First-principles data

hexagonal Li₂TlMgSbSe₄ (P6₃mc, #186) / r2SCAN+rVV10 / V/N 23.9 Å^3/atom
tetragonal Ti₂OsO₆ (P4̄2₁m, #113) / r²SCAN / G-modulus 100 GPa / Young's modulus E 264 GPa
tetragonal Cd₃GeTe₄(110) slab (I4̄2m, #121) / r2SCAN+rVV10 / E_surf 0.28 J/m2
EuGe15SiTe31 (P1) / r2SCAN+rVV10 (remark: the magnetic order is undecided) / total magnetic moment per atom 0.15 μ_B/atom
trigonal NaZr₆N₃S₆ (P3̄1m, #162) / r²SCAN / formation energy from the elements -1.80 eV per atom
trigonal LaSnAsO (P3̄m1, #164) / r2SCAN+rVV10 / V/N 22.6 Å^3/atom
monoclinic AlTeBr₇ (Pc, #7) / r2SCAN+rVV10 / formation energy from the elements -0.78 eV per atom
Y4SiTe4 (I4/m) / r²SCAN / mass density 5.19 g/cm³ / energy relative to the most stable decomposition products 156 meV per atom / cohesive energy (E_coh) 4.73 eV per atom / total density of states (TDOS) at EF 0.31 per eV per atom